[r²SCAN] B3P2Sb (space group No. 44), at 4 gigapascals: min. optical phonon freq. at Γ (imag. as negative) = 183.9 cm-1, lattice thermal conductivity (κxx + κyy + κzz)/3 at 300 K = 163.8 W m⁻¹ K⁻¹, directionally averaged lattice thermal conductivity at 300 K without isotope scattering = 183.8 W m⁻¹ K⁻¹
[PBEsol] LaIrPt (space group Imma): min. optical phonon freq. at Γ (imag. as negative) = 58.80 cm-1
[PBEsol] Al2Cu2NiRhHf2 (space group No. 115): min. optical phonon freq. at Γ (imag. as negative) = 53.36 cm-1, phonon contribution to the basal-plane electrical resistivity at 300 K = 54.77 μΩ-cm, phonon contribution to the c-axis resistivity at 300 K = 48.04 μΩ-cm, electron-phonon coupling constant λ = 0.676, electron mean free path at 300 K = 2.877 nm
[HSE06] ordered CsSr0.5Ca0.5Br3 (space group No. 225): min. optical phonon freq. at Γ (imag. as negative) = -27.07 cm-1